Computed values

rhombohedral Sc<sub>3</sub>AlSe<sub>3</sub>S<sub>3</sub> (R3); MS0; conduction-band effective mass 0.92 mₑ
rhombohedral C<sub>5</sub>N<sub>4</sub> (R3c), shear strain of +2.25% between the [1-100] and [11-20] directions; rev-vdW-DF2 (remark: doubtful); conduction-band effective mass 2.24 mₑ
GeSiO4 (P-421m), -0.8% biaxial strain in the (001) plane; PBEsol; conduction-band effective mass 0.34 mₑ
orthorhombic CaPb<sub>2</sub>Te<sub>3</sub> (Immm), +1% [010] uniaxial strain, lateral dimensions fixed; r2SCAN; conduction-band effective mass 0.18 mₑ
tetragonal Sr<sub>2</sub>OTe (P4/nmm), P = 4 GPa; r2SCAN; conduction-band effective mass 0.34 mₑ
triclinic C<sub>14</sub>H<sub>16</sub>Cl<sub>2</sub>N<sub>2</sub>O<sub>6</sub> (P-1), P = 4 GPa; r2SCAN+D3(BJ) (remark: doubtful); conduction-band effective mass 6.24 mₑ
rhombohedral Lu<sub>3</sub>IrO<sub>6</sub> (R-3), with the lattice vectors of Sc<sub>3</sub>IrO<sub>6</sub>; PBEsol; conduction-band effective mass 2.59 mₑ
tetragonal BaCrO<sub>4</sub> (I4<sub>1</sub>/a), P = 2.5 GPa; r2SCAN; conduction-band effective mass 3.54 mₑ
CuS2O7 (P-1); GAM (remark: doubtful: the gap is so narrow that the bands may be inverted); conduction-band effective mass 2.44 mₑ
β-quartz SiO<sub>2</sub>; GLLB-SC; conduction-band effective mass 0.57 mₑ [expt.: SiO2 (amorphous): electron mass 0.5 m_e (film, tunnelling effective mass, thermally grown thin oxide, Fowler-Nordheim tunnelling)]
orthorhombic Sn<sub>2</sub>SeTe (Pmn2<sub>1</sub>), +2.4% [100] uniaxial strain, lateral dimensions fixed; LDA (remark: doubtful); conduction-band effective mass 0.25 mₑ
wurtzite ZnSe (P6<sub>3</sub>mc), +1.5% axial strain in the [11-20] direction; SOGGA11; conduction-band effective mass 0.14 mₑ [expt.: unstrained ZnSe (F-43m): electron mass 0.145 m_e (single crystal, polaron mass, cyclotron resonance)]
rhombohedral Sr<sub>3</sub>V<sub>2</sub>O<sub>8</sub> (R-3m), -0.75% axial strain in the [1-100] direction; r2SCAN (remark: doubtful); conduction-band effective mass 2.20 mₑ
monoclinic AgGa<sub>2</sub>S<sub>3</sub>Cl (Cm); r2SCAN; conduction-band effective mass 0.27 mₑ
orthorhombic ZnSiSbAs (I2<sub>1</sub>2<sub>1</sub>2<sub>1</sub>); TASK; conduction-band effective mass 0.14 mₑ
brannerite-type ZnV<sub>2</sub>O<sub>6</sub>, +1% axial strain in the [001] direction; PBEsol (remark: doubtful); conduction-band effective mass 1.76 mₑ
tetragonal Sc<sub>4</sub>SnSb<sub>2</sub>Se (I-42m); r2SCAN (remark: doubtful); conduction-band effective mass 2.24 mₑ
triclinic C<sub>8</sub>H<sub>5</sub>ClN<sub>4</sub> (P-1), P = 4.5 GPa; r2SCAN+D3(BJ); conduction-band effective mass 1.16 mₑ
Cs2H2Te (C2/c), -1% biaxial strain in the (010) plane; MS-PBEl; conduction-band effective mass 0.63 mₑ
NiAs-type BaO, P = 16 GPa; HSE06; conduction-band effective mass 0.46 mₑ [expt.: BaO (phase not stated) at ambient pressure: electron mass 0.86 m_e (500 to 700 K, polaron, Hall mobility)]
monoclinic C<sub>11</sub>H<sub>7</sub>N (P2<sub>1</sub>); rVV10; conduction-band effective mass 2.94 mₑ
triclinic KAuS<sub>2</sub>O<sub>8</sub> (P-1); r2SCAN (remark: doubtful); conduction-band effective mass 4.59 mₑ
triclinic C<sub>32</sub>H<sub>22</sub>Br<sub>2</sub>O<sub>2</sub> (P-1); SCAN; conduction-band effective mass 3.07 mₑ
orthorhombic Ba<sub>3</sub>CaS<sub>4</sub> (Pmma); optB88-vdW; conduction-band effective mass 0.45 mₑ